Calculated properties

crystal; space group; system; theory; remark; work function [eV]
NiRhLaSi₂(100) surface; I-4m2, #119; film thickness 6.1 Å; r²SCAN; -; 3.81
Ni₄NbP₂(001) surface; P4₂/mnm, #136; film thickness 8.8 Å; r²SCAN; -; 4.70
Y₅P₄S; -; (100) thin film, slab thickness ca. 9 Å, Miller indices {310} in the underlying cubic lattice, Sc substitution at the outermost Y positions; r²SCAN; -; 3.71
Mo4BSi; P4/mcc; (101) surface, 9.2 Å film; r2SCAN+SOC; -; 4.21
Rb2CuTaS4; Fddd; (100) surface, 6.9 Å film; GGA-PBEsol; -; 3.79
SnNb₅(100) surface; Cmmm, #65; film thickness 9.2 Å; r2SCAN+SOC; -; 4.62
W₂SeTe₃; -; chlorine atom occupying a tellurium lattice site (site 1 of 3) in a sheet, on 1 of 18 sublattice sites; DFT-LDA; doubtful; 3.53
Ni₄Pd(100) surface; C2/m, #12; film thickness 3.6 Å; r²SCAN; -; 4.60
Ir2MnTe6; -; (010) film, about 8 Å thick (on the ordered crystal's own axes), with Ru for the outermost Ir; GGA-PBEsol; -; 4.73
Pd₇Pt₃(100) surface; C2/m, #12; film thickness 20.6 Å; DFT-LDA; -; 5.24
ZrHfN₂(010) surface; C2/m, #12; film thickness 4.7 Å; WC; -; 3.65
Sn₅AuSb₄(100) surface; I4/mmm, #139; film thickness 6.4 Å; r²SCAN; -; 4.53
SnTaTi₂(110) surface; P4/mmm, #123; film thickness 4.8 Å; r²SCAN; -; 4.63
AgIr₂Mg₆(0001) surface; P-3m1, #164; film thickness 8.5 Å; r²SCAN; -; 3.28
VSe₅; Cmcm, #63; freestanding sheet, number of layers: 1; rVV10; -; 4.73
Ba2N2At; C2/c; (010) surface, 6.6 Å film; GGA-PBEsol; -; 2.22
IrHfGe(10-10) surface; P6₃mc, #186; film thickness 11.0 Å; HSE; doubtful: the cells may differ in a second way, such as a distortion that only some of them made, so their differences needn't come from the stated change; 4.80
AuNiY(001) surface; P2₁/c, #14; film thickness 13.7 Å; HSE12s; -; 3.73
In₂ZnS₄; -; cadmium atom occupying an indium lattice site (4-fold site) in a sheet, on 1 of 8 sublattice sites; HSE; doubtful; 6.16
AlV₃(110) surface; P4/mmm, #123; film thickness 8.6 Å; DFT-LDA; -; 5.06
AlCo₂Ta(110) surface; Fm-3m, #225; film thickness 8.3 Å; r²SCAN; -; 4.64
ZnCrTi₂(110) surface; P4/mmm, #123; film thickness 4.3 Å; GGA-PBEsol; -; 4.25
GaRuMg(100) surface; Amm2, #38; film thickness 10.5 Å; DFT-LDA; -; 4.44
CuRbCs₄Sb₂(10-10) surface; R-3m, #166; film thickness 9.1 Å; mBEEF; -; 1.67